DFT results

## In diffusion along the (11-22)[1-100] symmetric tilt grain boundary in hcp Ru
r2SCAN meta-GGA results
remark: this method missed its lab check
migration barrier of the pair of substitutional In and a vacancy on Ru sites (along [1-100]): 2.32 eV
migration barrier of the pair of substitutional In and a vacancy on Ru sites (along [11-2-3]): 1.89 eV